Simulation summary

r2SCAN+rVV10 run on unfunctionalized (0001) face of hexagonal La2O3, C atom (in C4F3; bonded to F and C, and to O of the surface; C-F 1.33 Å, C-C 1.46 Å, C-surface O 1.21 Å) of reacted hexafluorobutadiene (split into 3 × F (on La) and C4F3 (on La and O)), coverage 0.83 per nm² (remark: other products may be lower) finished: height z (z = 0 at the top heavy atom of the adsorbate-free surface) = 2.6 Å
r2SCAN+rVV10 run on fluorinated monoclinic HfO2(-111), with 18.3 F per nm², N atom (bonded to 2 C and Ta, and to Hf of the surface; N-C 1.48 to 1.49 Å, N-Ta 2.26 Å, N-surface Hf 2.28 Å) of intact adsorbed Ta(NMe2)5, coverage 0.76 per nm² (remark: the surface is metastable, as it has a lower form; a bond of the surface opens) finished: height z (z = 0 at the top heavy atom of the adsorbate-free surface) = 2.1 Å